Task: estimate the r2SCAN on HSE06 geometries result for a gallium antisite on the phosphorus site (Ga_P) in zinc-blende gallium phosphide (space group F-43m, no. 216) (charge +1, spin 3/2, about Td symmetry, nucleus: P with 4 Ga at 2.36 Å, 6.68 Å from the atom with the most spin, mean of 12 alike) (remark: the ground state is unsure; the isotropic part lacks core polarization).
Answer: isotropic ³¹P hyperfine coupling constant -0.31 MHz and ³¹P anisotropic hyperfine coupling constant b (A∥ = a + 2b) 0.47 MHz